When AuCuCa₂O₄ (No. 123) is calculated with DFT-PBEsol, the bulk modulus is 98 GPa. When Sn₃PtS₈ (No. 166) is calculated with PET-MAD-S 1.6 (machine-learned potential), the bulk modulus is 47 GPa. We ran HSE06+D3(BJ) on Ga2Se5 (C2/m) and found that its bulk modulus is 28 GPa. We ran SevenNet-0 (machine-learned potential) on CoRuVSi₃ (No. 160) and found that its bulk modulus is 184 GPa. When RuZnAs (No. 129) is calculated with DFT-PBEsol, the bulk modulus is 143 GPa. We ran MACE-MPA-0 (machine-learned potential) on ordered V₃W₀.₅Mo₀.₅ (No. 38) and found that its bulk modulus is 221 GPa. When Ir₂CaSrSi₂ (No. 99) is calculated with hybrid DFT (HSE06), the bulk modulus is 51 GPa. We ran Stillinger-Weber (force field) on ordered Cd₀.₈Zn₀.₂S (No. 119) and found that its bulk modulus is 66 GPa. We ran DFT-PBEsol on ordered CdS₀.₂₅Te₀.₇₅ (No. 25) and found that its bulk modulus is 45 GPa. We ran MACE-MPA-0 (machine-learned potential) on TiRh5 (Cmmm) and found that its bulk modulus is 248 GPa. When Zn₂Co₃Hf (No. 123) is calculated with DFT-PBEsol, the bulk modulus is 180 GPa. When Ga₃Ti₂N₅ (No. 44) is calculated with PET-MAD-S 1.6 (machine-learned potential), the bulk modulus is 184 GPa. We ran DFT-PBEsol on Al₃InAs₂Sb₂ (No. 6) and found that its bulk modulus is 58 GPa. When Y3CoNi2 (P4/mmm) is calculated with MACE-MPA-0 (machine-learned potential), the bulk modulus is 83 GPa. We ran DFT (LDA) on Ag₂N₂C₂SO (No. 6) and found that its bulk modulus is 20 GPa. We ran DFT-PBEsol on AlZn₂Y₄Li (No. 166) and found that its bulk modulus is 56 GPa.